Simulation summary

formula & system & functional & remark & energy of mixing from Bi2Se2Te and Sb2Se2Te as such sheets [meV/atom] \\
\hline
Bi$_{4}$Sb$_{2}$Se$_{6}$Te$_{3}$ & sheet & GGA-PBE & doubtful: the cell and its end members may not have kept one structure & -1.805 \\